Simulation summary

## CuGaGe in P4/nmm, No. 129
LDA results
formation energy: 0.0 eV/atom

## GaInTe₄Zn in I4̄, No. 82
PET-OMAD-S (machine-learned potential) results
formation energy: -0.3 eV/atom

## AsIn₃PSb in Cm, No. 8
LDA results
remark: doubtful: it includes the strain energy of another functional's geometry
formation energy: -0.1 eV/atom

## Au₂CuLa₃Mg₃Zn₃ in Imm2, No. 44
r2SCAN results
formation energy: -0.4 eV/atom

## BiNbRu in F4̄3m, No. 216
OFR2 results
formation energy: -0.1 eV/atom

## AgAu₂Ta₃ in C2/m, No. 12
RPA@r2SCAN results
remark: doubtful: it includes the strain energy of another functional's geometry
formation energy: 0.1 eV/atom

## calcite lutetium orthoborate
PBEsol results
formation energy: -3.1 eV/atom

## F₆InNb in Fm3̄m, No. 225
PET-MAD-S 1.6 (machine-learned potential) results
formation energy: -3.0 eV/atom